formula & symmetry & case & method & electronic density of states near the Fermi level (within about 0.2 eV) [states/eV per atom] & ħω_p (directional average) [eV] & intraband plasma energy for polarisation parallel to the basal plane [eV] & direction-averaged ρλ [10⁻¹⁶ Ω m²] & resistivity–mean free path product in the basal plane [10⁻¹⁶ Ω m²] & product of resistivity and electron mean free path along the c direction [10⁻¹⁶ Ω m²] \\
\hline
Zn₂Y₃Sr & P4/mmm, no. 123 & lattice parameters set to SrCa₃Zn₂ values & DFT-PBEsol & 1.465 & 2.695 & 3.075 & 16.90 & 13.06 & 41.03 \\